Computed values

[r²SCAN] LuYS2 in R-3m: resistivity at 300 K of a square wire 8 nm wide in r2SCAN = 40.7 μΩ cm